With DFT (LDA), we obtain for Hf3ZrN2 in Amm2 (at 15 GPa) a volume of 14.0 Å³ per atom.